{"formula": "step Co(CH3N(CH2)CH2CH2N(CH3)CH3)* → Co* + CH3N(CH2)CH2CH2N(CH3)CH3* on the Al/Co-terminated CoAl(110) surface", "xc": "r²SCAN+rVV10//rev-vdW-DF2", "remark": "the same calculation in rev-vdW-DF2 missed its lab check; the energy of spin polarization is rev-vdW-DF2's; the program warned about an electronic state; DFT didn't follow the whole path; the saddle is mainly another motion than the bond's breaking; the slab's lower magnetic state isn't used", "activation barrier from the adsorbed reactant [eV]": 1.78}
{"formula": "Ir–O bond scission in IrO(Me-amd)* to form Ir(Me-amd)* and O* on Ir(111)", "case": "Me-amd: N,N'-dimethylacetamidinate", "xc": "r²SCAN+rVV10//rev-vdW-DF2", "remark": "the same calculation in rev-vdW-DF2 missed its lab check; the barrier may be far too high, as the path may not begin at the reactant's lowest pose", "activation barrier from the adsorbed reactant [eV]": 1.22}
{"formula": "the reaction AlHCl* → AlH* + Cl* on Cu(111)", "xc": "optB88-vdW//rev-vdW-DF2", "remark": "the same calculation in rev-vdW-DF2 missed its lab check", "activation barrier from the adsorbed reactant [eV]": 0.46}
{"formula": "dissociation of adsorbed HCOOH into adsorbed HCOO and H on Ru(10-15)", "xc": "r²SCAN+rVV10//rev-vdW-DF2", "remark": "the same calculation in rev-vdW-DF2 missed its lab check", "activation barrier from the adsorbed reactant [eV]": 0.60, "energy of the transition state relative to the gas-phase reactant [eV]": -1.00}
{"formula": "cleavage of hydrogen from surface-bound CHCCHCCF2, with CCCHCCF2 and H both staying adsorbed, on θ-CuAl2(001) terminated by aluminum", "xc": "optB88-vdW//rev-vdW-DF2", "remark": "the same calculation in rev-vdW-DF2 missed its lab check", "activation barrier from the adsorbed reactant [eV]": 1.43, "energy of the transition state relative to the gas-phase reactant [eV]": -2.54}
{"formula": "elementary step SiBr2N(CH3)2* + * → N(CH3)2* + SiBr2* on Si-terminated NbSi2(10-12)", "xc": "optB88-vdW//rev-vdW-DF2", "remark": "the same calculation in rev-vdW-DF2 missed its lab check", "activation barrier from the adsorbed reactant [eV]": 0.51}
{"formula": "the reaction Mo(PhEt)2* → Mo(cyclo[C(CHCH3)CHCHCHCHCH])(PhEt)* + H* on Mo(110) precovered with 4.6 H per nm²", "case": "1.75 nm² cell, PhEt: ethylbenzene", "xc": "optB88-vdW//rev-vdW-DF2", "remark": "the same calculation in rev-vdW-DF2 missed its lab check on clean surfaces' barriers", "activation barrier from the adsorbed reactant [eV]": 0.31, "energy of the transition state less that on the clean surface, both relative to the gas [eV]": 0.10}
{"formula": "dissociation of adsorbed Ti(NH3)I3 into adsorbed Ti(NH3)I2 and I on the N/Ti-terminated TiN(100) surface", "xc": "RPBE//rev-vdW-DF2", "activation barrier from the adsorbed reactant [eV]": 0.41}